Simulation summary

F on O's site next to interstitial F in monoclinic ZrO2 in P21/c (charge +1, spin 1/2, on the O site with 3 Zr at a mean 2.09 Å, about C1 symmetry, nucleus: Zr with 7 O at 2.06 to 2.32 Å and 1 F at 2.18 Å, 2.24 Å from the atom with the most spin) was studied in DD-PBE0 on HSE06 geometries, where its CQ(⁹¹Zr) equals -26.4 MHz and its Voronoi spin population of the atom equals -0.005 electrons.